Simulation summary

The reaction N-H* + MoO2Cl2 → N-MoO2Cl* + HCl (first ligand exchange) on Si(100)-(2×1), with one NH2 and one H on each dimer, and every NH2 on the same side of the row (1.18 nm² cell) was studied in transition-state theory on RPBE//r²SCAN+rVV10 (remark: r2SCAN+rVV10 missed its lab check on barriers; the products lie above the transition state), where its base-10 logarithm of the per-site rate (s⁻¹, per free site) of barrier crossing from the gas at 1 Torr and 300 °C equals -6.7 and its base-10 logarithm of the per-site rate (s⁻¹, per free site) of barrier crossing from the gas at 1 Torr and 400 °C equals -5.8. The etch step (*O)Si(CH3)3 + H2O(g) → *OH + Si(CH3)3(OH)(g) (H2O breaking the last Si-O back bond) on α-cristobalite SiO2(101) with 2.4 OSiMe3 and 2.4 OH per nm² (1.63 nm² cell) was studied in transition-state theory on r²SCAN+rVV10 (remark: this method missed its lab check on barriers; a higher saddle may lie on the way), where its log10 of the rate per empty site in s⁻¹ for gas-phase reactant at 1 Torr crossing the barrier at 250 °C equals -8.7, its log10 of the rate per empty site in s⁻¹ for gas-phase reactant at 1 Torr crossing the barrier at 600 °C equals -4.6, its lg(k/s⁻¹) at 25 °C, reactant already adsorbed equals -18.0, its lg(k/s⁻¹) at 250 °C, reactant already adsorbed equals -5.1 and its lg(k/s⁻¹) at 600 °C, reactant already adsorbed equals 1.7.